First-principles data

Q: What does r²SCAN give for rhombohedral Y3Ir7B2 (#166)?
A: The V/N is 16 A^3/atom.

Task: estimate the r²SCAN result for monoclinic Li2RhO3 (#12).
Answer: V/N 9 A^3/atom

Q: What does HSE06 give for triclinic Fe9O10 (#2)?
A: The V/N is 10 A^3/atom.

Task: estimate the HSEsol result for rhombohedral La2CuFeO6 (#148).
Answer: V/N 11 A^3/atom